Simulation summary

Crystal, Symmetry, Theory, Result, measured
NaAlS2, R3m, r²SCAN, calculated density 2.632 g/cm³; mean NN distance 2.536 Å; lattice constant a 3.536 Å; unit cell dimension c 19.94 Å; average nearest-neighbor distance at the 6-coordinate Al site 2.434 Å, -
fluorite-type HgF2, -, r²SCAN, calculated density 9.207 g/cm³; mean NN distance 2.409 Å; lattice constant a 5.563 Å; mean bond length at the Hg site for 8-fold coordination 2.409 Å, a = 5.551 Å (fluorite or antifluorite)